| Formula | Space group | Case | Method | Remark | Result |
|---|---|---|---|---|---|
| Cd$_5$HgS$_6$ | P3m1 | neutral Hg antisite on the Cd site (site 4 of 5), pure-element reservoirs, 36-atom supercell | DFT-LDA | doubtful: it includes the strain energy of another functional's geometry | E$_{form}$ 0.9 eV |
| (11-20)-oriented SbTiO$_3$ surface | R3m | film thickness 8.5 Å | DFT (PBEsol) | - | magnetic moment per atom 0.2 μB/atom |
| SnGe$_3$ | P6$_3$mc | neutral vacant Ge site (next to 3 Ge and 1 Sn), 32-atom supercell, Ge-rich conditions | PET-OMAD-S (machine-learned potential) | - | E$_{form}$ 1.7 eV |
| (010)-oriented hafnium germanate surface | Cmmm | film thickness 6.7 Å | DFT (PBEsol) | doubtful: it includes the strain energy of another functional's geometry | specific surface energy 1.0 J/m2 |
| AlB2-type MnB2 | P6/mmm | Fe substituting for Mn, 1 in 8 | DFT (PBE) | - | energy of substitution 0.7 eV |
| Mg$_3$TeSe$_2$ | Cmc2$_1$ | - | MACE-MPA-0 (machine-learned potential) | - | aggregate shear-wave velocity V$_S$ 2.174 km/s; Debye temperature Θ$_D$ from the average sound velocity 235.6 K |
| In$_3$AlP$_3$Sb | Cm | - | MACE-MPA-0+D3(BJ) (machine-learned potential) | - | volume per atom 26 A^3/atom |
| LaYO3 | P3m1 | (11-20) surface, 3.8 Å film | DFT (PBE) | - | calculated minimum direct band gap 3.100 eV |